Within r²SCAN, the recoil ejection of HfCl from the surface of amorphous HfO2 with 6.7 OH per 100 Å², then with 3.3 OH per 100 Å² replaced by Cl (collective outward-normal kick to HfCl including bridging ligands, 5 Hf-O, 1 Hf-Cl and 1 Cl-Hf surface bonds, Hf 3.39 Å below the highest atom, 1.19 nm² cell, 0 K) (remark: not checked against measurements; a learned potential made the glass) is found to have a frozen-atom removal energy (to take neutral HfCl far away with every atom frozen) of 20.99 eV.